{"compound": "Sr2EuCu2NbO8", "space_group": "I4/mcm", "method": "r2SCAN", "bulk modulus [GPa]": 143}
{"compound": "Nb2CP MAX phase", "method": "r2SCAN", "states at the Fermi level per eV per atom of its element (Nb 4d)": 0.52, "states at the Fermi level per eV per atom of its element (C 2p)": 0.089, "states at the Fermi level per eV per atom of its element (P 3p)": 0.12}